Calculated properties

At the hybrid DFT (HSE06) level, As_W in free-standing monolayer 2H-WS₂ (remark: such values missed their lab check) shows a (2−/−) charge transition level above the VBM of 2.66 eV, a (2−/−) charge transition level below the CBM of -0.30 eV and a charge-state transition energy E(-1/-2) on the absolute vacuum scale of -3.45 eV.

At the r²SCAN+rVV10 level, a surface Co atom (bonded to 9 Co, and to C and Co of the adsorbate; level with the adsorbate-free surface's top heavy atom; one of 3 alike) beside the adsorbed product of the step CCTBA → CO* + C11H10Co2O5* (CCTBA dissociates at its Co-C bond) on adsorbate-free Co(0001) (coverage 1.19 × 10¹⁴ cm⁻²) (remark: the product may have lower forms) shows a shortest Co–Co bond of 2.37 Å, a longest Co–Co bond length of 2.61 Å, a substrate–adsorbate bond distance d(Co–C) of 1.98 Å and a d(Co_surf–Co_ads) of 2.40 Å.

At the r²SCAN on HSE06 geometries level, a defect pair of Ge replacing Zr and Si replacing Zr in m-zirconium dioxide (charge +1, spin 1/2, about C1 symmetry, nucleus: Zr with 7 O at 2.04 to 2.29 Å, 2.19 Å from the atom with the most spin) (remark: the isotropic part is numerically unsure by about 3 MHz; the isotropic part lacks core polarization; in a test radical the isotropic part was over 25% off the all-electron value) shows an a_iso(⁹¹Zr) of 5.67 MHz.

According to rev-vdW-DF2, the band of the B-F stretch of F bonded to B (one mode per cell) at the reacting site before the step F* + BF2* → BF3 (earlier: BF3 dissociates at its bond to F) on adsorbate-free Mo(110) (simulation cell of 1.1 nm²) (remark: such values missed their lab check in r2SCAN+rVV10) has an ω_harm of 1174 cm^-1.

At the r²SCAN+rVV10 level, Sn(NMe2)4 adsorbed on a free monolayer of h-BN (undissociated, 0.74 molecules/nm²) shows a surface deformation energy of 0.01 eV, an E_def(adsorbate) of 0.14 eV, an interaction energy between the distorted adsorbate and distorted surface of -0.79 eV and a dispersion component of the adsorption energy from the nonlocal correlation functional of -0.53 eV.

According to r²SCAN on r²SCAN+rVV10 geometries, the reaction In-O + H2S → In-SH + H-O of one molecule with one In-O bond in vitreous InGaZnO₄ (single representative site, r(In–O) = 2.19 Å, 6 O on the attacked In, 4 In on the leaving O, angles to the bond 108°/112°/139°) (remark: barely checked against measurements; a learned potential made the glass; other bonds change too; probably about 0.2 eV too low, to judge by coupled cluster on molecules; the search is unsure in glasses with a metal; the attacked bond doesn't fully break) has an E_TS (vs. free gas + empty glass) of 3.08 eV and an energy barrier relative to the most stable pre-reaction complex at the bond of 0.32 eV.

At the r²SCAN with HSE06 band edges level, Se on O's site in ZrSiO4 (I41/amd) (in the growth that favours it most, with chemical potentials relative to the elements of -0.21 eV for Se and -3.58 eV for O) (remark: not checked against measurements) shows an energy of formation for net charge +3 with the electron chemical potential at the VBM of -2.47 eV, an energy of formation for net charge +2 with the electron chemical potential at the VBM of -0.33 eV, an energy of formation for net charge +1 with the electron chemical potential at the VBM of 1.71 eV, an energy of formation for net charge 0 with the electron chemical potential at the VBM of 3.84 eV and a defect formation energy at mid-gap of 3.84 eV.

At the DFT (r2SCAN) level, polar orthorhombic (Pca21) ZrO2 with Ba on 3.12% of the cation sites and Mo on 3.12% of the cation sites (stress-free, one quasi-random Zr30BaMoO64 cell, uniform polarization reversal with the polar and spacer layers swapping roles) (remark: not checked against measurements) shows a ΔE_sw (switching barrier) of 21.3 meV per formula unit, a total energy change on polarization reversal with the dopant configuration frozen of 0.2 meV per formula unit and a P_s along c (ΔP/2) of 43.8 μC/cm².

According to HSE06 on r²SCAN geometries, the 21 Ga atoms in a-In–Ga–Zn–O with cation ratio In:Ga:Zn = 1:3:6 (non-defective cell, melt-quench realization 7) (remark: such values missed their lab check; a learned potential made the glass) has an all-site mean magnitude of C_Q (eQV_zz/h) for ⁷¹Ga of 14.8 MHz and a ⁷¹Ga QCC C_Q (mean magnitude over the 20 atoms with oxygen coordination number 4) of 15.2 MHz.

According to HSE06 on r²SCAN geometries, a Zn atom (bonded to 5 O; 3.23 Å from the defect) at interstitial H (charge -1; as H on metal; nearest metals Ga at 1.6 Å, Zn at 2.5 Å, Zn at 3.0 Å, Zn at 3.1 Å and Zn at 3.2 Å) in amorphous ternary oxide containing gallium and zinc in a mole ratio of 2 to 1 (remark: such values missed their lab check; a learned potential made the glass; usually not the lowest form at this charge) has a C_Q(⁶⁷Zn) of 17.3 MHz.

According to r²SCAN+rVV10 on rescaled r²SCAN geometries, Br bound to the Ni vacancy in Al₃Ni₂ (P-3m1) (remark: not checked against measurements; the lowest interstitial has a host atom off its site, which may take a high barrier to reach) has a log10 of the vacancy concentration per host atom required to trap 50% of the Br at 100 °C of -20.0, a log10 of the vacancy concentration per host atom required to trap 50% of the Br at 400 °C of -11.0 and a log10 of the vacancy concentration per host atom required to trap 50% of the Br at 800 °C of -6.7.

At the r²SCAN ΔSCF on r²SCAN+rVV10 geometries level, a Cl atom (bonded to B; accepting 2 H bonds from N; one of 3 alike) of intact adsorbed BCl3 on β-Si₃N₄(10-10) surface with 4.5 NH₂ and 4.5 NH groups per nm² (coverage 0.76 × 10¹⁴ cm⁻²) (remark: its lab check passed, but had no case like this) shows a binding energy E_b of the chlorine 2p3/2 level with respect to the vacuum level of the surface without adsorbates (calibrated to one measured line) of 203.62 eV.

At the DFT (r2SCAN) level, tetragonal HfO₂:La,V (P42/nmc, 6.25% La and 6.25% V relative to all cations) (0 GPa, Hf₂₈La₂V₂O₆₄ quasirandom supercell, single configuration) (remark: not checked against measurements; the tetragonal cell is distorted, and is tetragonal only on average) shows a smallest pseudocubic lattice constant of 5.093 Å, a middle pseudocubic lattice parameter of 5.115 Å and a pseudocubic long-axis length of 5.244 Å.

According to RPBE ΔSCF on r²SCAN+rVV10 geometries, a surface Si atom (bonded to 4 Ni and Si, and to Ga of the adsorbate; 0.2 Å above the adsorbate-free surface's top heavy atom) beside intact adsorbed GaCl3 on clean (010) face of orthorhombic NiSi (Pnma, shortest axis b) (coverage 0.89 × 10¹⁴ cm⁻²) (remark: its lab check passed, but had no case like this; the thin slab distorts; the surface is metastable, as it has a lower form; partly dissociated, with a bond stretched by over 18%; at best metastable, as a reacted form is lower) has a Si 2p3/2 binding energy (referenced to the Fermi level, calibrated to one measured line) of 99.27 eV and a Si 2p3/2 core-level shift with respect to the substrate line of -0.41 eV.

According to PBEsol ΔSCF on HSE06 geometries, an N atom (bonded to 1 H at 1.02 Å and 3 Ga at 1.92 to 1.95 Å; 3.2 Å from the defect's centre; 1.0 Å into the GaN from the interface at the N face (000-1) of GaN) at a Si dangling bond (backed by three N) with added OH (charge 0; 1.4 Å into the amorphous Si3N4 from the interface at the N face (000-1) of GaN) in a stack of GaN with Si₃N₄ films on its polar faces (remark: atoms' shifts narrowly missed their lab check; one small model of the interface) has a N 1s binding energy shift with respect to the same atom without the defect of -0.25 eV, an initial-state term of ΔE_B(N 1s) relative to the same atom in the defect-free model of -0.27 eV and a final-state contribution to the N 1s core-level shift relative to the same atom without the defect of 0.02 eV.

According to hybrid DFT (HSE06), a defect pair of Ca replacing Ga and Li replacing Ga in β-gallium(III) oxide (C2/m) (charge 0, spin 1/2, on the Ga site with 4 O at a mean 1.84 Å and the Ga site with 6 O at a mean 2.00 Å, about C1 symmetry, nucleus: O with 1 O at 1.31 Å, 1 Li at 1.92 Å and 1 Ga at 2.00 Å, 1.31 Å from the atom with the most spin) has a local p-channel spin population (PAW-sphere projection) of 0.350 electrons.